Simulation summary

| Formula | Symmetry | Method | Remark | Result |
|---|---|---|---|---|
| tetragonal Al2CuNi5 | I4/mmm, no. 139 | EAM (force field) | - | G_VRH 38.76 GPa; Hill Young's modulus EH 102.6 GPa; elastic stiffness coefficient c11 168.2 GPa; elastic stiffness coefficient c12 44.12 GPa; elastic stiffness coefficient c13 82.34 GPa; elastic stiffness coefficient c33 122.1 GPa |
| triclinic Cu2HPSe4 | P1, no. 1 | PBEsol+D3(BJ) | doubtful: it includes the strain energy of another functional's geometry | formation enthalpy -0.01 eV atom⁻¹ |